Q: What does r2SCAN ΔSCF on r2SCAN+rVV10 geometries give for an Ir atom (in a molecule with no bond to the surface; bonded to 9 C) of intact adsorbed (1,3-cyclohexadiene)(methylcyclopentadienyl)iridium on α-cristobalite SiO2(101) with 4.9 single silanols per nm² (coverage 0.61 per nm²) (remark: not checked against measurements; less sure for a transition metal in a compound)?
A: The core-level Ir 4f7/2 binding-energy shift (relative to Ir bonded to 9 C in gaseous Ir(MeCp)(chd)) is 0.12 eV, the initial-state part of the Ir 4f7/2 shift (relative to Ir bonded to 9 C in gaseous Ir(MeCp)(chd)) is 0.72 eV and the final-state (screening) part of the Ir 4f7/2 shift (relative to Ir bonded to 9 C in gaseous Ir(MeCp)(chd)) is -0.60 eV.

Q: What does HSE06 ΔSCF on r2SCAN+rVV10 geometries give for an Ir atom (in C10H14IrO4; bonded to 4 O, and to 2 O of the surface) of the adsorbed product of the step O-H* + Ir(acac)3 → O-Ir(acac)2* + Hacac on hydroxylated monoclinic HfO2(-111), with 2.3 terminal OH and 2.3 bridging OH per nm² (coverage 0.76 per nm²) (remark: not checked against measurements; the product may have lower forms; less sure for a transition metal in a compound)?
A: The core-level Ir 4f7/2 binding-energy shift (relative to Ir bonded to 6 O in gaseous Ir(acac)3) is 0.21 eV.